Formula, Symmetry, Functional, Rigidity modulus [GPa], Young modulus [GPa]
AuO32Sr16Zr7, "P-1, #2", PBEsol, 51, 134
Al3MgZr12, "Im-3m, #229", r2SCAN, 56, 140
Co7PtAs16O48, C2/m, r2SCAN+U, 81, 209
Al3FeTa2, "P63/mmc, #194", r2SCAN, 124, 299
BaZn3(NH2)3ClF4, P1, r2SCAN, 9, 25
K4Mo14N21, "P-6, #174", r2SCAN, 66, 172
Al5BiLa12Mg3Se27, "P1, #1", r2SCAN, 25, 64
Sc3SbAs, P4/nmm, PBEsol, 42, 107
CoNi2Zn, P4/mmm, r2SCAN, 55, 151
AlCU2, "P63/mmc, #194", r2SCAN, 58, 144
Be3Cl3PS2Si, "I212121, #24", r2SCAN+rVV10, 35, 84
Mg3S8, "R-3, #148", r2SCAN+rVV10, 17, 46
Fe2Ru2Ta3, "I4/mmm, #139", r2SCAN, 70, 192
Cs2O10Ti3Y2, "C2/c, #15", r2SCAN+U+rVV10, 47, 118
CaLaSi2Te6, "R3, #146", r2SCAN+rVV10, 7, 19
AcNi5, P6/mmm, r2SCAN, 55, 144
Ba3O2(SO4), Cmc21, r2SCAN, 14, 37
Ge2HfRu4Ti, "R-3m, #166", r2SCAN, 121, 312
Ca6MnO24ZnZr8, "R3, #146", r2SCAN, 48, 129
CuMo4O12, "P-1, #2", r2SCAN+U, 45, 115
CoGe2Pt, "Pmn21, #31", r2SCAN, 76, 194
AlB3W3, "Cmcm, #63", r2SCAN, 188, 466
F7GaPd, "P-1, #2", r2SCAN+rVV10, 30, 72
Ag7Se6Sr2, "P-31m, #162", r2SCAN, 14, 39
ErPt5Ga2, I4/mmm, r2SCAN, 68, 183
GdHg10LiS8Se4, "Pc, #7", r2SCAN+rVV10, 11, 30
CdZn3Te4, P-43m, r2SCAN+rVV10, 21, 55
germanium monosulfide, "P3m1, #156", r2SCAN+rVV10, 15, 37
Ac5P4RbTe2, "P-3m1, #164", r2SCAN, 30, 74
ScCo2Si2, I4/mmm, r2SCAN, 106, 263
Zr5Ge2Bi2, Cmce, r2SCAN, 36, 97
BiPtSe, "P213, #198", r2SCAN, 36, 95